First-principles data

DFT (r2SCAN) run on V_O defect in the vicinity of the polar-face 4H-SiC/nitrided SiO2 interface, 0.4 Å into the amorphous SiO2 from interface 1, the Si face, (0001), of 4H-SiC against nitrided SiO2, total charge 0, reaction: Si-Si + NH3 → Si-NH2 + H-Si (remark: one path at one site in one model; an end point may not be fully relaxed; may include a change elsewhere in the stack; not checked against measurements) finished: energy of the transition state relative to the neutral site alone and NH3 in the gas = 0.69 eV, energy of the final state relative to the neutral site alone and NH3 in the gas = -0.67 eV
HISS run on O vacancy near the interface of SiO2 on Si0.5Ge0.5(001) strained to Si, 0.9 Å into the Si0.5Ge0.5 from interface 1, total charge 0, reaction: among the atoms of Si-Si + NH3, a step that breaks N-H and forms Si-H (remark: one path at one site in one model; a more direct path may be much lower; not checked against measurements) finished: energy of the transition state relative to the neutral site alone and NH3 in the gas = 0.22 eV